| compound | symmetry | system | functional | remark | result |
|---|---|---|---|---|---|
| amorphous InGaO_x (In/Ga = 2/1) | - | O atom (of a hydroxyl; neighbours In at 2.12 Å (which has 6 O), Ga at 2.17 Å (6 O), In at 2.52 Å (4 O); H at 0.972 Å; 0.97 Å from the defect) at interstitial H (charge -1; as a hydroxyl; nearest metals In at 2.5 Å, Ga at 2.7 Å, In at 2.8 Å, In at 2.8 Å and Ga at 2.9 Å) | LAK ΔSCF on r2SCAN geometries | a learned potential made the glass; it may ionize in a larger cell; metals trap two of the electrons, and in HSE06 such forms are almost never as stable as charge +1; includes a lasting rearrangement of the glass; without the cell's charged background, about 0.2 eV higher per unit of positive charge | O 1s chemical shift in binding energy, referenced to the average of all O sites in the defect-free film 1.36 eV |
| amorphous In-Ga-Zn-O (In:Ga:Zn = 1:1:4) | - | O atom (neighbours Zn at 1.96 Å (which has 4 O), Zn at 2.00 Å (4 O), In at 2.13 Å (5 O), In at 2.19 Å (5 O)), defect-free, melt-quenched sample 5 | r2SCAN ΔSCF | not checked against measurements; a learned potential made the glass | O 1s chemical shift in binding energy, referenced to the average of all O sites in the defect-free film -0.28 eV |
| monoclinic HfO₂ | No. 14 | Sc_Hf-C_O, charge +3, on the O site with 3 Hf at 2.04 to 2.14 Å, atom: O with 1 C at 1.36 Å, 1 Sc at 2.31 Å and 2 Hf at 2.31 to 2.33 Å, 1.4 Å from the defect | r2SCAN ΔSCF | such values missed their lab check | O 1s binding energy shift with respect to the corresponding site in the pristine bulk 3.29 eV; O 1s binding energy minus its site-averaged value in the defect-free lattice 3.04 eV; initial-state term of ΔE_B(O 1s) (defective minus perfect crystal, same site) 3.09 eV; final-state contribution to the O 1s core-level shift relative to the same site in the perfect crystal 0.20 eV |
| GaN/SiO₂ heterostructure formed on the polar surfaces of GaN | - | O atom (bonded to 1 Si at 1.60 Å and 1 Ga at 1.80 Å with an angle of 118°; 5.2 Å from the defect's centre; 1.1 Å into the amorphous SiO2 from the interface at the Ga face (0001) of GaN) at an O vacancy with added H (charge -1; 0.9 Å into the amorphous SiO2 from the interface at the Ga face (0001) of GaN) in a stack | PBEsol ΔSCF on HSE06 geometries | atoms' shifts narrowly missed their lab check; one small model of the interface; atoms move off their sites | ΔBE (O 1s, same atom, with defect minus without) -0.30 eV; initial-state component of the O 1s CLS vs. the same atom in the defect-free cell -0.32 eV; core-hole screening contribution to the O 1s shift with respect to the same atom in the absence of the defect 0.02 eV |